Computed values

According to DD-PBE0 on HSE06 geometries, Rh in an interstitial position in monoclinic HfO2 in P21/c, no. 14 (charge 0, spin 1/2, about C1 symmetry, nucleus: Hf with 7 O at 2.04 to 2.35 Å, 2.9 Å from the atom with the most spin) (remark: hardly checked against measurements for such a metal; this charge is never the stable one; the isotropic part lacks core polarization) has an A_iso(¹⁷⁷Hf) of -4.33 MHz and a ¹⁷⁷Hf dipolar HFC A_dip (A∥ = A_iso + 2A_dip) of -0.24 MHz.